Relaxed structures from a DFT study of vanadium (V, which isn't a vacancy) on Si's site in Si2N2O (Cmc21)

They can include metastable forms and reference structures, such as a clean host or a free molecule. Learned potentials proposed many of the starting structures, and made any amorphous part.

A periodic cell (N64O32Si63V, charge -2, net moment 3 μB), relaxed in HSE06:
160
Lattice="4.4423 8.2515 -9.7118 -4.4423 -8.2515 -9.7118 -13.327 -2.7505 0" pbc="T T T"
N -1.962 -0.681 -18.67
Si -11.76 -3.568 -16.991
Si -10.437 -0.82 -16.997
Si -7.304 -0.829 -17.003
Si -1.586 -0.819 -16.998
O -13.337 -3.884 -16.769
O -8.878 -1.168 -16.739
N -11.395 -2.044 -16.261
N -6.388 -2.084 -16.239
N -2.494 -2.076 -16.246
N -6.902 0.653 -16.22
N -1.967 0.68 -16.246
Si -10.487 -4.685 -14.556
Si -7.338 -4.666 -14.556
Si -11.775 -1.909 -14.586
Si -6.017 -1.93 -14.568
Si -2.865 -1.927 -14.575
Si -10.429 0.825 -14.561
Si -7.289 0.817 -14.57
Si -1.589 0.838 -14.581
O -0.021 1.188 -14.354
O -8.908 -4.335 -14.344
O -4.44 -1.632 -14.332
O -8.861 1.13 -14.299
N -10.781 -6.252 -13.896
N -11.437 -3.421 -13.871
N -6.408 -3.428 -13.8
N -2.47 -3.425 -13.814
N -10.836 -0.678 -13.818
N -6.914 -0.685 -13.796
N -1.969 -0.668 -13.823
N -6.394 2.077 -13.808
N -2.518 2.072 -13.817
Si -10.486 -6.331 -12.177
Si -11.764 -3.587 -12.167
Si -7.333 -6.305 -12.103
Si -6.007 -3.579 -12.132
Si -2.852 -3.577 -12.142
Si -10.459 -0.844 -12.138
Si -7.299 -0.841 -12.128
Si -1.591 -0.809 -12.15
Si -6.039 1.93 -12.142
Si -2.896 1.925 -12.148
Si -1.566 4.657 -12.146
Si 1.587 4.67 -12.145
O -8.894 -6.653 -11.901
O -4.427 -3.895 -11.932
O -13.358 -3.81 -11.923
O -8.874 -1.158 -11.913
O -4.468 1.633 -11.897
O 0.012 4.343 -11.922
N -10.89 -4.849 -11.608
N -15.278 -7.577 -11.379
N -11.379 -7.608 -11.41
N -11.387 -2.064 -11.394
N -6.343 -2.064 -11.372
N -2.462 -2.08 -11.381
N -10.809 0.686 -11.391
N -6.936 0.674 -11.379
N -2.025 0.669 -11.379
N -6.421 3.427 -11.373
N -2.491 3.419 -11.383
N 1.942 6.183 -11.385
N -6.914 -4.807 -11.341
Si -16.185 -10.174 -9.706
Si -14.886 -7.415 -9.711
Si -11.724 -7.436 -9.717
Si -6.009 -7.425 -9.706
V -10.196 -4.539 -9.719
Si -11.836 -1.902 -9.715
Si -5.886 -1.903 -9.712
Si -2.799 -1.884 -9.705
Si -10.452 0.817 -9.71
Si -7.3 0.802 -9.706
Si -1.577 0.867 -9.726
Si -6.025 3.572 -9.708
Si -2.882 3.567 -9.712
Si -1.593 6.305 -9.715
Si 1.561 6.326 -9.713
Si -7.137 -4.591 -9.621
O -0.058 1.384 -9.608
O -13.322 -7.127 -9.498
O -4.431 -7.127 -9.475
O -4.345 -1.425 -9.513
O -8.872 1.12 -9.461
O -4.453 3.911 -9.493
O -0.014 6.623 -9.475
O -8.48 -4.013 -9.052
N -11.44 -9.004 -8.976
N -15.276 -8.921 -8.952
N -5.991 -3.451 -8.978
N -10.856 -0.666 -8.959
N -6.899 -0.713 -8.968
N -6.388 2.06 -8.956
N -6.932 4.821 -8.951
N -1.939 4.787 -8.956
N 1.961 4.826 -8.959
N -10.778 -6.334 -8.943
N -6.877 -6.171 -8.943
N -2.486 -3.411 -8.946
N -11.649 -3.335 -8.919
N -1.844 -0.659 -8.944
N -2.556 2.057 -8.949
Si -10.458 -6.319 -7.328
Si -7.316 -6.299 -7.29
Si -11.796 -3.562 -7.295
Si -5.903 -3.582 -7.27
Si -2.821 -3.56 -7.262
Si -10.466 -0.85 -7.297
Si -7.311 -0.863 -7.307
Si -1.542 -0.797 -7.251
Si -6.035 1.919 -7.276
Si -2.897 1.929 -7.272
Si -1.572 4.662 -7.282
Si 1.58 4.662 -7.289
O -8.884 -1.159 -7.07
O -8.871 -6.586 -6.978
O -4.464 1.607 -7.018
O 0.005 4.344 -7.047
O -4.359 -3.908 -6.891
O -13.347 -3.868 -6.848
N -6.957 0.654 -6.563
N -15.209 -7.552 -6.531
N -10.881 -4.827 -6.53
N -6.858 -4.816 -6.528
N -11.369 -2.062 -6.491
N -6.362 -2.081 -6.54
N -2.494 -2.04 -6.527
N -10.824 0.674 -6.532
N -1.967 0.706 -6.509
N -6.409 3.431 -6.534
N -2.505 3.433 -6.518
Si -10.471 -4.673 -4.885
Si -7.313 -4.672 -4.88
Si -6.013 -1.942 -4.861
Si -2.867 -1.917 -4.855
Si -10.45 0.82 -4.861
Si -7.306 0.794 -4.886
Si -11.758 -1.922 -4.845
Si -1.583 0.849 -4.836
O -8.888 -4.349 -4.657
O -4.442 -1.621 -4.605
O -8.876 1.124 -4.627
O -0.008 1.151 -4.589
N -11.371 -3.427 -4.086
N -6.39 -3.445 -4.102
N -2.467 -3.422 -4.102
N -10.847 -0.67 -4.086
N -6.954 -0.716 -4.121
N -1.968 -0.663 -4.09
N -2.502 2.091 -4.073
Si -11.763 -3.574 -2.426
Si -10.455 -0.83 -2.424
Si -7.313 -0.844 -2.438
Si -1.587 -0.813 -2.423
O -13.339 -3.884 -2.19
O -8.889 -1.179 -2.205
N -11.376 -2.072 -1.665
N -6.393 -2.097 -1.681
N -1.953 0.689 -1.662

A periodic cell (N64O32Si63V, net moment 1 μB), relaxed in HSE06:
160
Lattice="4.4423 8.2515 -9.7118 -4.4423 -8.2515 -9.7118 -13.327 -2.7505 0" pbc="T T T"
N -1.934 -0.687 -18.67
Si -11.756 -3.586 -16.973
Si -10.455 -0.83 -16.998
Si -7.309 -0.83 -17.001
Si -1.57 -0.822 -16.995
O -8.882 -1.147 -16.766
O -13.33 -3.896 -16.729
N -11.374 -2.071 -16.234
N -6.39 -2.072 -16.241
N -2.5 -2.063 -16.248
N -6.934 0.677 -16.242
N -1.951 0.686 -16.243
Si -10.454 -4.671 -14.561
Si -7.313 -4.67 -14.568
Si -11.755 -1.918 -14.565
Si -6.014 -1.92 -14.57
Si -2.871 -1.911 -14.576
Si -10.45 0.827 -14.571
Si -7.307 0.828 -14.57
Si -1.573 0.838 -14.572
O -8.883 -4.348 -14.325
O -4.443 -1.6 -14.33
O -8.878 1.143 -14.334
O 0 1.155 -14.331
N -10.824 -6.177 -13.807
N -11.38 -3.427 -13.81
N -6.396 -3.425 -13.813
N -2.486 -3.415 -13.821
N -10.831 -0.677 -13.811
N -6.931 -0.677 -13.811
N -1.951 -0.668 -13.817
N -6.392 2.074 -13.81
N -2.496 2.079 -13.813
Si -2.885 -3.551 -12.152
Si -10.443 -6.323 -12.138
Si -7.3 -6.328 -12.139
Si -11.759 -3.575 -12.14
Si -6.023 -3.574 -12.143
Si -10.45 -0.828 -12.14
Si -7.311 -0.828 -12.14
Si -1.576 -0.813 -12.144
Si -6.017 1.922 -12.137
Si -2.871 1.936 -12.141
Si -1.535 4.657 -12.144
Si 1.58 4.66 -12.144
O -8.872 -6.646 -11.897
O -13.332 -3.891 -11.901
O -4.451 -3.887 -11.917
O -8.881 -1.157 -11.905
O -4.442 1.615 -11.898
O 0.023 4.267 -11.933
N -11.349 -7.577 -11.382
N -15.302 -7.524 -11.368
N -10.836 -4.821 -11.385
N -6.933 -4.821 -11.382
N -11.379 -2.067 -11.386
N -6.393 -2.071 -11.381
N -2.51 -2.046 -11.391
N -10.806 0.684 -11.386
N -6.933 0.676 -11.381
N -1.945 0.695 -11.387
N -6.411 3.421 -11.377
N -2.496 3.445 -11.385
N 1.897 6.183 -11.387
Si -16.238 -10.192 -9.667
Si -14.902 -7.415 -9.704
Si -11.746 -7.432 -9.715
Si -6.024 -7.423 -9.701
Si -10.461 -4.673 -9.714
Si -7.32 -4.673 -9.713
Si -11.756 -1.921 -9.714
Si -6.016 -1.926 -9.71
Si -2.872 -1.916 -9.714
Si -10.445 0.825 -9.712
Si -7.306 0.826 -9.709
Si -1.573 0.837 -9.714
Si -6.024 3.579 -9.707
Si -2.876 3.586 -9.714
Si -1.537 6.324 -9.695
Si 1.575 6.326 -9.705
O -13.322 -7.121 -9.483
O -8.891 -4.345 -9.478
O -4.445 -1.608 -9.467
O -8.876 1.148 -9.463
O 0 1.153 -9.472
O -4.45 3.905 -9.48
O -4.467 -7.086 -9.394
O 0.019 6.653 -9.39
N -15.281 -8.936 -8.961
N -11.369 -8.939 -8.961
N -10.835 -6.181 -8.956
N -6.962 -6.185 -8.959
N -11.387 -3.433 -8.964
N -6.392 -3.435 -8.958
N -10.827 -0.682 -8.96
N -6.936 -0.683 -8.954
N -1.952 -0.671 -8.96
N -6.384 2.067 -8.952
N -2.499 2.078 -8.958
N -1.947 4.82 -8.954
N 1.954 4.818 -8.965
N -2.486 -3.418 -8.948
N -6.946 4.808 -8.927
Si -10.461 -6.326 -7.283
Si -7.32 -6.325 -7.283
Si -11.76 -3.581 -7.294
Si -6.014 -3.581 -7.287
Si -2.868 -3.575 -7.282
Si -10.457 -0.824 -7.286
Si -7.314 -0.829 -7.283
Si -1.574 -0.824 -7.289
Si -6.012 1.92 -7.28
Si -2.87 1.926 -7.286
Si -1.57 4.672 -7.283
Si 1.573 4.681 -7.296
O -13.331 -3.9 -7.051
O -8.89 -6.642 -7.034
O -4.441 -3.896 -7.046
O -8.886 -1.15 -7.04
O -4.44 1.605 -7.039
O 0.003 4.352 -7.048
N -10.813 0.702 -6.554
N -15.274 -7.573 -6.53
N -10.841 -4.82 -6.527
N -6.937 -4.819 -6.528
N -11.388 -2.073 -6.545
N -6.391 -2.074 -6.532
N -2.489 -2.069 -6.53
N -6.933 0.677 -6.526
N -1.948 0.683 -6.532
N -6.39 3.423 -6.516
N -2.493 3.431 -6.527
Si -10.46 -4.668 -4.854
Si -7.315 -4.665 -4.856
Si -11.762 -1.928 -4.874
Si -6.002 -1.93 -4.867
Si -2.861 -1.926 -4.861
Si -7.297 0.828 -4.852
Si -1.577 0.831 -4.859
Si -10.445 0.853 -4.881
O -8.888 -4.345 -4.622
O -4.432 -1.625 -4.627
O -8.871 1.145 -4.612
O -0.003 1.142 -4.619
N -10.827 -0.667 -4.183
N -11.382 -3.425 -4.09
N -6.388 -3.428 -4.098
N -2.473 -3.426 -4.1
N -6.883 -0.669 -4.102
N -1.969 -0.669 -4.102
N -2.489 2.077 -4.099
Si -11.815 -3.621 -2.427
V -10.405 -0.896 -2.408
Si -7.191 -0.849 -2.425
Si -1.603 -0.841 -2.433
O -13.376 -4.002 -2.23
O -8.72 -1.315 -2.184
N -6.245 -2.069 -1.673
N -1.931 0.678 -1.67
N -11.518 -2.138 -1.623

A periodic cell (N64O32Si63V, charge +1), relaxed in HSE06:
160
Lattice="4.4423 8.2515 -9.7118 -4.4423 -8.2515 -9.7118 -13.327 -2.7505 0" pbc="T T T"
N -1.946 -0.685 -18.667
Si -11.757 -3.578 -17
Si -10.453 -0.826 -16.999
Si -7.311 -0.836 -16.993
Si -1.573 -0.83 -16.995
O -13.328 -3.893 -16.751
O -8.881 -1.148 -16.76
N -11.377 -2.069 -16.247
N -6.384 -2.071 -16.243
N -2.497 -2.071 -16.241
N -6.939 0.677 -16.234
N -1.954 0.678 -16.238
Si -10.454 -4.675 -14.579
Si -7.315 -4.671 -14.568
Si -11.756 -1.912 -14.582
Si -6.012 -1.922 -14.57
Si -2.872 -1.922 -14.57
Si -10.456 0.831 -14.569
Si -7.317 0.826 -14.557
Si -1.575 0.829 -14.568
O -8.888 -4.354 -14.316
O -4.442 -1.602 -14.326
O -8.886 1.148 -14.321
O 0 1.145 -14.326
N -10.827 -6.192 -13.828
N -11.381 -3.427 -13.824
N -6.391 -3.429 -13.815
N -2.49 -3.425 -13.811
N -10.832 -0.68 -13.814
N -6.936 -0.682 -13.812
N -1.951 -0.678 -13.813
N -6.391 2.072 -13.814
N -2.497 2.073 -13.815
Si -10.444 -6.381 -12.177
Si -5.999 -3.57 -12.151
Si -11.798 -3.541 -12.176
Si -7.294 -6.328 -12.14
Si -2.863 -3.577 -12.142
Si -10.444 -0.822 -12.147
Si -7.307 -0.831 -12.139
Si -1.594 -0.824 -12.141
Si -6.018 1.922 -12.139
Si -2.878 1.926 -12.144
Si -1.569 4.664 -12.143
Si 1.571 4.67 -12.141
O -8.879 -6.615 -11.881
O -13.341 -3.892 -11.894
O -4.433 -3.897 -11.904
O -8.88 -1.161 -11.899
O -4.447 1.603 -11.904
O 0.001 4.344 -11.899
N -15.272 -7.57 -11.382
N -11.373 -7.585 -11.391
N -10.874 -4.839 -11.424
N -6.905 -4.823 -11.387
N -11.369 -2.076 -11.38
N -6.381 -2.071 -11.384
N -2.491 -2.073 -11.38
N -10.832 0.674 -11.382
N -6.94 0.678 -11.386
N -1.963 0.68 -11.385
N -6.393 3.429 -11.385
N -2.496 3.428 -11.385
N 1.949 6.176 -11.384
Si -16.19 -10.178 -9.713
Si -11.788 -7.471 -9.733
Si -14.913 -7.423 -9.711
Si -6 -7.44 -9.715
Si -7.208 -4.678 -9.714
V -10.47 -4.65 -9.724
Si -11.784 -1.864 -9.724
Si -5.994 -1.909 -9.716
Si -2.865 -1.92 -9.71
Si -10.45 0.837 -9.712
Si -7.31 0.826 -9.714
Si -1.597 0.832 -9.714
Si -6.014 3.577 -9.714
Si -2.876 3.579 -9.714
Si -1.564 6.315 -9.717
Si 1.573 6.326 -9.713
O -13.332 -7.096 -9.475
O -4.435 -7.108 -9.476
O -8.805 -4.337 -9.461
O -4.429 -1.572 -9.475
O -8.881 1.145 -9.468
O -0.021 1.174 -9.492
O -4.445 3.906 -9.475
O 0.001 6.651 -9.473
N -15.271 -8.931 -8.957
N -11.376 -8.94 -8.958
N -6.907 -6.185 -8.956
N -6.333 -3.425 -8.955
N -2.5 -3.428 -8.952
N -10.833 -0.675 -8.952
N -6.937 -0.685 -8.961
N -1.937 -0.679 -8.955
N -6.386 2.068 -8.959
N -2.511 2.071 -8.954
N -6.936 4.819 -8.957
N -1.946 4.816 -8.957
N 1.947 4.82 -8.956
N -10.869 -6.193 -8.944
N -11.433 -3.388 -8.922
Si -7.299 -6.326 -7.288
Si -5.997 -3.576 -7.273
Si -2.868 -3.579 -7.278
Si -10.455 -0.821 -7.276
Si -7.313 -0.833 -7.29
Si -1.59 -0.823 -7.278
Si -6.017 1.92 -7.288
Si -2.88 1.926 -7.281
Si -1.57 4.669 -7.284
Si 1.571 4.674 -7.283
Si -10.458 -6.331 -7.243
Si -11.785 -3.565 -7.224
O -8.885 -6.639 -7.091
O -8.886 -1.16 -7.051
O -13.344 -3.907 -7.024
O -4.434 -3.91 -7.017
O -4.448 1.601 -7.032
O 0.001 4.347 -7.043
N -15.265 -7.57 -6.529
N -10.835 -4.814 -6.524
N -6.938 -4.818 -6.534
N -11.383 -2.06 -6.513
N -6.386 -2.07 -6.53
N -2.504 -2.069 -6.526
N -10.829 0.683 -6.526
N -6.945 0.676 -6.537
N -1.951 0.685 -6.527
N -6.394 3.429 -6.531
N -2.501 3.433 -6.527
Si -7.311 -4.671 -4.859
Si -6.011 -1.925 -4.858
Si -2.874 -1.923 -4.853
Si -10.456 0.833 -4.854
Si -7.321 0.818 -4.871
Si -1.575 0.828 -4.855
Si -10.455 -4.667 -4.841
Si -11.759 -1.911 -4.838
O -8.884 -4.35 -4.623
O -4.444 -1.599 -4.608
O -8.884 1.151 -4.612
O -0.004 1.153 -4.609
N -11.382 -3.426 -4.097
N -6.388 -3.431 -4.102
N -2.495 -3.431 -4.1
N -10.83 -0.673 -4.094
N -6.939 -0.683 -4.106
N -1.948 -0.68 -4.101
N -2.5 2.071 -4.1
Si -11.757 -3.579 -2.423
Si -10.457 -0.827 -2.423
Si -7.315 -0.85 -2.441
Si -1.572 -0.834 -2.431
O -13.328 -3.898 -2.186
O -8.884 -1.146 -2.181
N -11.376 -2.071 -1.672
N -6.387 -2.077 -1.676
N -1.95 0.673 -1.672

A periodic cell (N64O32Si63V, charge +1), relaxed in HSE06:
160
Lattice="4.4423 8.2515 -9.7118 -4.4423 -8.2515 -9.7118 -13.327 -2.7505 0" pbc="T T T"
N -1.939 -0.683 -18.672
Si -11.756 -3.59 -16.979
Si -10.451 -0.835 -16.982
Si -7.307 -0.831 -16.997
Si -1.569 -0.825 -16.999
O -8.88 -1.153 -16.763
O -13.328 -3.903 -16.747
N -11.379 -2.075 -16.238
N -6.385 -2.072 -16.241
N -2.496 -2.069 -16.247
N -6.936 0.678 -16.243
N -1.947 0.68 -16.243
Si -10.454 -4.67 -14.566
Si -7.315 -4.67 -14.57
Si -11.755 -1.921 -14.564
Si -6.016 -1.922 -14.569
Si -2.873 -1.902 -14.582
Si -10.449 0.826 -14.568
Si -7.31 0.826 -14.57
Si -1.569 0.835 -14.573
O -8.885 -4.35 -14.325
O -4.442 -1.607 -14.323
O -8.879 1.149 -14.33
O 0.001 1.153 -14.329
N -10.831 -6.178 -13.81
N -11.381 -3.43 -13.813
N -6.391 -3.429 -13.813
N -2.484 -3.417 -13.82
N -10.826 -0.681 -13.815
N -6.931 -0.678 -13.812
N -1.946 -0.674 -13.816
N -6.389 2.073 -13.811
N -2.495 2.072 -13.813
Si -2.899 -3.531 -12.162
Si -10.443 -6.315 -12.142
Si -7.308 -6.324 -12.141
Si -11.754 -3.575 -12.142
Si -6.026 -3.576 -12.142
Si -10.449 -0.83 -12.143
Si -7.311 -0.83 -12.141
Si -1.564 -0.815 -12.146
Si -6.008 1.911 -12.141
Si -2.867 1.926 -12.141
Si -1.55 4.656 -12.144
Si 1.58 4.664 -12.144
O -8.877 -6.644 -11.9
O -13.325 -3.901 -11.901
O -4.445 -3.904 -11.91
O -8.88 -1.156 -11.901
O -4.438 1.604 -11.898
O 0.015 4.314 -11.912
N -15.308 -7.56 -11.373
N -11.347 -7.571 -11.383
N -10.831 -4.818 -11.386
N -6.933 -4.821 -11.382
N -11.38 -2.068 -11.388
N -6.385 -2.07 -11.384
N -2.491 -2.062 -11.386
N -10.815 0.681 -11.388
N -6.934 0.677 -11.383
N -1.943 0.684 -11.385
N -6.393 3.423 -11.381
N -2.494 3.434 -11.385
N 1.93 6.18 -11.387
Si -16.226 -10.187 -9.655
Si -14.897 -7.422 -9.673
Si -11.738 -7.429 -9.715
Si -6.031 -7.423 -9.711
Si -10.455 -4.671 -9.715
Si -7.316 -4.672 -9.712
Si -11.756 -1.92 -9.718
Si -6.014 -1.926 -9.712
Si -2.869 -1.915 -9.709
Si -10.448 0.827 -9.717
Si -7.31 0.823 -9.711
Si -1.569 0.832 -9.713
Si -6.013 3.57 -9.705
Si -2.87 3.578 -9.713
Si -1.553 6.322 -9.698
Si 1.575 6.326 -9.712
O -13.324 -7.115 -9.518
O -4.457 -7.088 -9.461
O -8.886 -4.35 -9.473
O -4.44 -1.608 -9.474
O -8.879 1.147 -9.465
O 0.001 1.151 -9.469
O -4.444 3.905 -9.48
O 0.011 6.651 -9.438
N -15.274 -8.939 -8.953
N -11.376 -8.936 -8.96
N -10.837 -6.178 -8.955
N -6.949 -6.183 -8.957
N -11.381 -3.431 -8.963
N -6.388 -3.434 -8.958
N -2.494 -3.429 -8.952
N -10.829 -0.681 -8.96
N -6.936 -0.684 -8.955
N -1.942 -0.679 -8.958
N -6.386 2.065 -8.954
N -2.498 2.07 -8.958
N -1.947 4.818 -8.954
N 1.952 4.819 -8.964
N -6.942 4.81 -8.943
Si -10.456 -6.332 -7.285
Si -7.316 -6.329 -7.284
Si -11.754 -3.588 -7.298
Si -6.014 -3.584 -7.288
Si -2.872 -3.579 -7.276
Si -10.451 -0.828 -7.295
Si -7.311 -0.832 -7.284
Si -1.57 -0.827 -7.286
Si -6.01 1.917 -7.282
Si -2.872 1.923 -7.287
Si -1.572 4.669 -7.282
Si 1.565 4.679 -7.299
O -8.887 -6.65 -7.039
O -13.324 -3.894 -7.039
O -4.442 -3.902 -7.044
O -8.885 -1.147 -7.033
O -4.441 1.598 -7.04
O 0.001 4.347 -7.044
N -15.27 -7.574 -6.531
N -10.832 -4.822 -6.53
N -6.937 -4.823 -6.529
N -11.378 -2.074 -6.539
N -6.39 -2.076 -6.531
N -2.487 -2.073 -6.531
N -10.825 0.689 -6.543
N -6.936 0.676 -6.527
N -1.948 0.68 -6.531
N -6.388 3.423 -6.523
N -2.496 3.429 -6.528
Si -10.445 -4.68 -4.863
Si -7.309 -4.672 -4.857
Si -11.797 -1.96 -4.892
Si -5.999 -1.936 -4.867
Si -2.863 -1.929 -4.86
Si -7.29 0.823 -4.856
Si -1.592 0.828 -4.859
Si -10.44 0.878 -4.893
O -8.881 -4.343 -4.614
O -4.433 -1.614 -4.623
O -8.875 1.112 -4.599
O -0.012 1.147 -4.611
N -11.372 -3.427 -4.097
N -6.384 -3.433 -4.099
N -2.482 -3.431 -4.102
N -10.87 -0.664 -4.14
N -6.902 -0.681 -4.102
N -1.956 -0.677 -4.103
N -2.495 2.075 -4.1
Si -11.784 -3.638 -2.441
V -10.466 -0.852 -2.44
Si -7.204 -0.827 -2.428
Si -1.597 -0.83 -2.432
O -13.349 -3.92 -2.204
O -8.802 -1.167 -2.176
N -6.328 -2.079 -1.669
N -1.945 0.68 -1.674
N -11.429 -2.114 -1.64

A periodic cell (N64O32Si63V, net moment 1 μB), relaxed in HSE06:
160
Lattice="4.4423 8.2515 -9.7118 -4.4423 -8.2515 -9.7118 -13.327 -2.7505 0" pbc="T T T"
N -1.954 -0.677 -18.67
Si -11.758 -3.574 -16.998
Si -10.45 -0.825 -16.998
Si -7.309 -0.833 -17
Si -1.576 -0.823 -16.999
O -13.331 -3.888 -16.759
O -8.88 -1.155 -16.758
N -11.38 -2.063 -16.248
N -6.382 -2.072 -16.246
N -2.494 -2.067 -16.243
N -6.93 0.67 -16.231
N -1.954 0.685 -16.245
Si -10.459 -4.676 -14.574
Si -7.316 -4.669 -14.57
Si -11.757 -1.915 -14.578
Si -6.008 -1.922 -14.574
Si -2.864 -1.919 -14.571
Si -10.448 0.827 -14.565
Si -7.308 0.823 -14.562
Si -1.573 0.834 -14.575
O -8.888 -4.346 -14.331
O -4.436 -1.606 -14.33
O -8.878 1.142 -14.315
O -0.002 1.159 -14.337
N -10.811 -6.204 -13.843
N -11.387 -3.425 -13.832
N -6.387 -3.428 -13.819
N -2.476 -3.42 -13.813
N -10.832 -0.68 -13.811
N -6.926 -0.682 -13.809
N -1.946 -0.673 -13.817
N -6.391 2.076 -13.815
N -2.498 2.074 -13.82
Si -10.447 -6.353 -12.167
Si -11.755 -3.567 -12.16
Si -5.991 -3.572 -12.154
Si -7.299 -6.326 -12.139
Si -2.849 -3.571 -12.143
Si -10.448 -0.83 -12.139
Si -7.303 -0.834 -12.138
Si -1.57 -0.819 -12.146
Si -6.02 1.925 -12.143
Si -2.878 1.925 -12.149
Si -1.569 4.666 -12.145
Si 1.576 4.67 -12.142
O -8.873 -6.641 -11.896
O -13.324 -3.875 -11.905
O -4.421 -3.881 -11.916
O -8.876 -1.154 -11.905
O -4.449 1.611 -11.908
O 0.004 4.347 -11.907
N -10.827 -4.832 -11.469
N -15.275 -7.572 -11.381
N -11.375 -7.583 -11.395
N -6.879 -4.829 -11.39
N -11.368 -2.074 -11.375
N -6.369 -2.071 -11.384
N -2.465 -2.072 -11.381
N -10.827 0.678 -11.383
N -6.934 0.677 -11.386
N -1.972 0.677 -11.388
N -6.398 3.429 -11.383
N -2.495 3.427 -11.387
N 1.948 6.179 -11.386
Si -16.195 -10.175 -9.711
Si -14.91 -7.422 -9.71
Si -11.772 -7.446 -9.725
Si -6.009 -7.429 -9.716
V -10.404 -4.601 -9.695
Si -7.191 -4.647 -9.714
Si -11.807 -1.875 -9.715
Si -5.961 -1.906 -9.718
Si -2.838 -1.907 -9.711
Si -10.452 0.831 -9.711
Si -7.306 0.82 -9.714
Si -1.591 0.848 -9.72
Si -6.018 3.578 -9.713
Si -2.88 3.579 -9.716
Si -1.574 6.318 -9.718
Si 1.57 6.329 -9.715
O -13.337 -7.111 -9.481
O -4.439 -7.108 -9.475
O -8.72 -4.178 -9.476
O -4.4 -1.528 -9.494
O -8.878 1.136 -9.469
O -0.039 1.266 -9.53
O -4.449 3.915 -9.482
O -0.003 6.643 -9.476
N -11.392 -8.951 -8.965
N -15.28 -8.928 -8.954
N -6.915 -6.173 -8.96
N -6.241 -3.431 -8.962
N -2.499 -3.423 -8.951
N -10.845 -0.668 -8.951
N -6.922 -0.691 -8.964
N -1.9 -0.672 -8.953
N -6.387 2.068 -8.96
N -2.534 2.067 -8.957
N -6.939 4.82 -8.957
N -1.944 4.81 -8.96
N 1.955 4.826 -8.956
N -10.86 -6.225 -8.942
N -11.517 -3.359 -8.908
Si -10.463 -6.334 -7.276
Si -7.307 -6.317 -7.292
Si -5.97 -3.576 -7.274
Si -2.854 -3.574 -7.273
Si -10.457 -0.825 -7.282
Si -7.31 -0.838 -7.295
Si -1.575 -0.815 -7.269
Si -6.023 1.922 -7.285
Si -2.886 1.929 -7.281
Si -1.568 4.669 -7.288
Si 1.577 4.674 -7.285
Si -11.79 -3.553 -7.239
O -8.882 -6.626 -7.055
O -8.884 -1.159 -7.061
O -13.347 -3.891 -6.951
O -4.413 -3.911 -6.98
O -4.454 1.606 -7.027
O 0.005 4.35 -7.047
N -15.248 -7.565 -6.529
N -10.84 -4.813 -6.534
N -6.924 -4.811 -6.539
N -11.379 -2.052 -6.5
N -6.378 -2.071 -6.533
N -2.503 -2.059 -6.528
N -10.823 0.686 -6.527
N -6.947 0.672 -6.543
N -1.956 0.693 -6.525
N -6.398 3.431 -6.533
N -2.498 3.435 -6.53
Si -10.457 -4.668 -4.859
Si -7.311 -4.67 -4.867
Si -6.011 -1.927 -4.859
Si -2.871 -1.921 -4.854
Si -10.449 0.832 -4.856
Si -7.31 0.816 -4.871
Si -1.575 0.834 -4.854
Si -11.756 -1.91 -4.836
O -8.884 -4.35 -4.632
O -4.442 -1.605 -4.607
O -8.877 1.145 -4.615
O -0.004 1.153 -4.601
N -11.375 -3.425 -4.096
N -6.388 -3.434 -4.105
N -2.486 -3.429 -4.101
N -10.833 -0.668 -4.089
N -6.94 -0.689 -4.109
N -1.951 -0.676 -4.101
N -2.498 2.076 -4.101
Si -11.756 -3.578 -2.427
Si -10.454 -0.826 -2.422
Si -7.312 -0.838 -2.437
Si -1.573 -0.83 -2.431
O -13.328 -3.899 -2.191
O -8.883 -1.152 -2.188
N -11.377 -2.071 -1.671
N -6.389 -2.079 -1.679
N -1.945 0.675 -1.673
